formula	symmetry	system	method	result
LaFeO4	I41/amd	-	r²SCAN+U	cell volume per atom 15.0 Å³ per atom
body-centered tetragonal ZnO	-	carriers: electrons	PBEsol, with HSE06's band energies	electron mobility μ_e along the most favorable axis, from full electron–phonon matrix elements 470 cm2/V·s; ab-plane electron mobility μ_e for tetragonal, trigonal or hexagonal symmetry 370 cm2/V·s; electron mobility μ_n parallel to c (tetragonal, trigonal or hexagonal symmetry) 470 cm2/V·s; n-type weighted mobility μ_n(m_d*/m_0)^(3/2) 54 cm2/V·s; τ_m (electrons) 63 fs; thermopower magnitude at an electron density of 10¹⁸ cm⁻³ from the same model 270 μV/K
Rb3(NO2)I2	#1	-	r²SCAN+rVV10	crystal density 3.36 g/cm3; E_coh 3.34 eV atom⁻¹
CdCrS2	#24	-	DFT-r2SCAN	ΔH_f -0.72 eV atom⁻¹